DFT results

At the r²SCAN+rVV10 level, wurtzite CdTe shows a rms displacement along one axis at 0 K (Cd) of 0.049 Å and a rms displacement along one axis at 0 K (Te) of 0.043 Å.
At the r2SCAN meta-GGA level, Na₈TiAs₄ (space group Fd-3m) shows a rms displacement along one axis at 0 K (Na) of 0.075 Å, a rms displacement along one axis at 0 K (Ti) of 0.044 Å and a rms displacement along one axis at 0 K (As) of 0.046 Å.
At the r²SCAN+rVV10 level, SrAu₂Te₂ (space group P-3m1) shows a rms displacement along one axis at 0 K (Sr) of 0.046 Å, a rms displacement along one axis at 0 K (Au) of 0.043 Å and a rms displacement along one axis at 0 K (Te) of 0.043 Å.
According to r²SCAN+U, Sr₂FeAl₃O₈ (space group P2₁) has a rms displacement along one axis at 0 K (Sr) of 0.043 Å, a rms displacement along one axis at 0 K (Fe) of 0.040 Å, a rms displacement along one axis at 0 K (Al) of 0.044 Å and a rms displacement along one axis at 0 K (O) of 0.060 Å.
According to r²SCAN+U, FeAlO₃ (space group Pna2₁) has a rms displacement along one axis at 0 K (Fe) of 0.038 Å, a rms displacement along one axis at 0 K (Al) of 0.043 Å and a rms displacement along one axis at 0 K (O) of 0.052 Å.
At the r2SCAN meta-GGA level, TaW3 (space group Fm-3m) shows a rms displacement along one axis at 0 K (Ta) of 0.025 Å and a rms displacement along one axis at 0 K (W) of 0.025 Å.
At the r²SCAN+U+rVV10 level, Rb₃CrCl₆ (space group R-3c) shows a rms displacement along one axis at 0 K (Rb) of 0.055 Å, a rms displacement along one axis at 0 K (Cr) of 0.046 Å and a rms displacement along one axis at 0 K (Cl) of 0.062 Å.
At the r2SCAN meta-GGA level, moganite-type AlPO₄ shows a rms displacement along one axis at 0 K (Al) of 0.046 Å, a rms displacement along one axis at 0 K (P) of 0.042 Å and a rms displacement along one axis at 0 K (O) of 0.062 Å.